First-principles data

When Zn₂SnSiN₄ in Pc, no. 7 is calculated with r2SCAN+rVV10, the magnetization M is 0.0 μB per atom.
When Li2BaSnS4 in I-42m is calculated with DFT-r2SCAN, the magnetization M is 0.0 μB per atom.
When Ho₃AlC₃ in P3m1, no. 156 is calculated with r2SCAN+D4 (remark: 4f moments left out; the magnetic order is undecided), the magnetization M is 0.0 μB per atom.
When Bi4GeS7 in P-3m1 is calculated with HSE06+D3, the magnetization M is 0.0 μB per atom.
When MnPtBe2 in Fm-3m is calculated with DFT-r2SCAN, the magnetization M is 0.9 μB per atom.
When Sc₃MoO₆ in R-3, no. 148 is calculated with DFT-HSE06, the magnetization M is 0.0 μB per atom.
We ran r2SCAN+rVV10 on Ga₈SbAs₇ in F-43m, no. 216 and found that its magnetization M is 0.0 μB per atom.
We ran r2SCAN+rVV10 on Tm3P2 in P-3m1 (remark: 4f moments left out) and found that its magnetization M is 0.0 μB per atom.